{"formula": "(40-1)-oriented monoclinic Ti₅KSe₈ surface", "sg": "No. 12", "case": "outermost layer half a layer of Se, subsurface Ti", "xc": "r2SCAN", "work function φ [eV]": 4.40}
{"formula": "(110)-oriented cubic Ru₄Y₃Ge₁₃ surface", "sg": "No. 223", "case": "outermost layer 3 Ge, subsurface Ru₂Ge", "xc": "r2SCAN", "work function φ [eV]": 4.27}